Simulation summary

DFT-r2SCAN gives Hg2Ge2AsP3 (C2) (remark: without LO-TO splitting) a highest zone-center phonon of 371 cm⁻¹. r2SCAN+rVV10 predicts that CsSn2Cl5 (I4/mcm) (remark: has imaginary modes; without LO-TO splitting) has a highest zone-center phonon of 258 cm⁻¹. DFT-r2SCAN predicts that MgIrO4 (Pnc2) (remark: without LO-TO splitting) has a highest zone-center phonon of 743 cm⁻¹. DFT-r2SCAN gives Zn2SiSe4 (I-42m) (remark: without LO-TO splitting) a highest zone-center phonon of 422 cm⁻¹. DFT-r2SCAN predicts that Zr3Ni20B6 (Fm-3m) (remark: without LO-TO splitting) has a highest zone-center phonon of 527 cm⁻¹. r2SCAN+rVV10 predicts that PtTe2S6 (C2/m) (remark: without LO-TO splitting) has a highest zone-center phonon of 352 cm⁻¹. PBEsol+U gives MnFeTi2O6 (P1) (remark: without LO-TO splitting) a highest zone-center phonon of 675 cm⁻¹. DFT-r2SCAN predicts that SrMnN3 (Cmcm) (remark: has imaginary modes; without LO-TO splitting) has a highest zone-center phonon of 1372 cm⁻¹.